Compound	Space group	Theory	Result
BaK2Te2	P-3m1, trigonal	DFT (r2SCAN)	volumetric mass density 3.56 g/cm3; decomposition energy ΔE_d (compound minus competing phases) 47 meV/atom; cohesive energy E_c 3.19 eV atom⁻¹
CsTi2Cl7	I41/amd	r2SCAN+U+rVV10	volumetric mass density 3.07 g/cm3; decomposition energy ΔE_d (compound minus competing phases) 28 meV/atom